{"compound": "monoclinic PtSnSe4", "space_group": "P2/c", "method": "rev-vdW-DF2", "formation energy [eV per atom]": -0.38}
{"compound": "monoclinic ordered Al2.5In1.5PSb2Bi", "space_group": "Cm", "method": "PBE", "formation energy [eV per atom]": -0.11}
{"compound": "orthorhombic TaBiSn2O6", "space_group": "Pmm2", "method": "PBEsol", "remark": "doubtful: it includes the strain energy of another functional's geometry", "formation energy [eV per atom]": -1.66}
{"compound": "ZnIn2P2Cl2", "space_group": "R3m", "method": "rVV10", "formation energy [eV per atom]": -0.42}